crystal & system & theory & remark & X-ray absorption onset E_onset at the O K edge (0.25 Mb criterion) [eV] & intensity-weighted mean energy of the O K-edge absorption (528–548 eV) [eV] & O K-edge NEXAFS peak position (1st of 2) [eV] & photon energy of O K-edge absorption peak 2 of 2 [eV] \\
\hline
InGaZnO4 in the amorphous phase & O atom (neighbours Ga at 2.05 Å (which has 6 O), In at 2.11 Å (6 O), In at 2.15 Å (3 O), In at 2.25 Å (5 O); 2.14 Å from the defect) at an O vacancy (charge 0; the missing O was bonded to 3 In and 1 Ga; nearest metals In at 1.7 Å, In at 2.2 Å, Ga at 2.2 Å, In at 2.3 Å and Ga at 3.5 Å), 1 eV smearing, energy calibration from the experimental ZnO peak position & r2SCAN with half a core hole & such values missed their lab check; a learned potential made the glass; it may ionize in a larger cell & 531.15 & 538.53 & 535.0 & 541.3 \\